DFT results

Crystal & Space group & System & Method & Remark & Result \\
\hline
HfSeTe(1 1 0) slab & F-43m & 11.0 Å thin film & MS2 & doubtful: it includes the strain energy of another functional's geometry & surface energy 0.41 J/m2 \\
Nb₂Ru₃Ni₃Al₄ & P1 & neutral aluminum-site vacancy (V_Al) (next to 5 Al, 1 Nb, 4 Ni and 4 Ru), periodic cell with 36 atoms & DFT-HSE06 & - & density of electronic states g(E) within roughly 0.4 eV on either side of the Fermi level 0.321 states/eV per atom \\